crystal	space group	case	functional	remark	result
rhombohedral indium gallium zinc oxide (ZnInGaO4)	R3m, no. 160	W at the In position (W(In))	DD-RSH-CAM	-	E_ZPL (hole capture, initial charge +2) 2.85 eV; relaxation energy for hole capture in charge state +2 1.09 eV; avg. phonon energy (h⁺ capture at q = +2) 76 meV; Huang–Rhys factor (lower bound) for hole capture in the +2 charge state 14.3; classical hole capture barrier (q = +2) 0.71 eV; emission peak energy for radiative hole capture in charge state +2 1.76 eV
zinc-blende gallium(III) phosphide	-	Ge at the P position (Ge(P))	DD-RSH-CAM	this method missed its lab check on levels	E_ZPL (electron capture, initial charge 0) 1.80 eV; structural relaxation energy after a defect of charge 0 captures an electron 0.25 eV; mean phonon energy of the q → q − 1 electron-capture transition with q = 0 32 meV; lower-bound Huang-Rhys factor for capture of an electron by the defect with charge 0 7.7; classical barrier height E_b for radiationless electron capture at defect charge 0 2.39 eV; PL band maximum ħω_max for radiative capture of a CBM electron in charge state 0 1.55 eV